Computed values

compound  space group  system  theory  remark  formation energy [eV/atom]
ordered Mg0.5Cd0.5Zn2Rh4Ge  #139  -  DFT-r2SCAN  -  -0.51
ordered Zr0.5Ti0.5PdSi2  #6  -  DFT-PBEsol  -  -0.59
MgNbCu4  #216  -  RPA@r²SCAN  -  0.09
Ni3AuAl2  P6/mmm  -  PET-OMat-S (machine-learned potential)  -  -0.25
NbSi6C3Ge4  #160  -  PET-MAD-S 1.6 (machine-learned potential)  -  0.28
CaPb4S5  #87  -  DFT-PBEsol  -  -0.88
strontium orthovanadate  #12  -  DFT-HSE06  -  -2.99
ordered ScP0.2As0.8  #71  -  DFT-r2SCAN  -  -1.63
LaFe2Zn2C  #123  -  mBEEF  -  -0.11
LiZnCl3  #36  -  vdW-DF-C09  doubtful: it includes the strain energy of another functional's geometry  -1.76
Ag2In  C2/m  -  MACE-MPA-0 (machine-learned potential)  -  -0.03
B2Sc3N4P  #119  -  RPA@r²SCAN  -  -0.96
ordered Ba1.5Ca0.5HfS4  #164  -  DFT-PBEsol  -  -1.78
Hf3PO  #63  -  SevenNet-l3i5 (machine-learned potential)  -  -1.71
Ba4Pd  #43  -  DFT-PBEsol  -  -0.25
In4NAs2Sb  #115  -  MACE-MPA-0 (machine-learned potential)  -  0.00
C6H6INO  #4  -  DFT (LDA)  doubtful: it includes the strain energy of another functional's geometry  -0.21
ReMoS4  -  freestanding sheet  DFT (LDA)  doubtful: it includes the strain energy of another functional's geometry  -0.73
ZrNi2In5  #139  -  MACE-MPA-0 (machine-learned potential)  -  -0.16
Mg5ZrTa3  #12  50% unlike-species pairs, C2/m ordering  DFT-PBEsol  -  0.15
Ag2Cu4Au3Sn3  #156  -  DFT-r2SCAN  doubtful: it includes the strain energy of another functional's geometry  0.09
YTiPd6  #25  -  DFT (LDA)  doubtful: it includes the strain energy of another functional's geometry  -0.68
Sn2Cd2Se3Te  C2/m  -  SOGGA  -  -0.39
ZrNbTi2Si4  #47  -  PET-OMat-S (machine-learned potential)  -  -0.47
ordered AlAs0.8Sb0.2  #44  -  DFT (LDA)  -  -0.39
Pb4MnSe2Te3  #107  -  PET-OMat-S (machine-learned potential)  not the ground state  -0.36
Sr2Rh4NiSb3  #115  -  MACE-MPA-0 (machine-learned potential)  -  -0.60
ordered TiGe0.5Si0.5O4  #82  -  MS2  doubtful: it includes the strain energy of another functional's geometry  -2.70
Co3CuNi4  #10  -  PET-OMat-S (machine-learned potential)  -  0.04
AgNa2AsS4  #31  -  PET-OMat-S (machine-learned potential)  -  -0.52
ScCr4C4  I4/m  -  SevenNet-0 (machine-learned potential)  -  -0.34
Nb6GaPt  #200  -  SevenNet-0 (machine-learned potential)  -  -0.29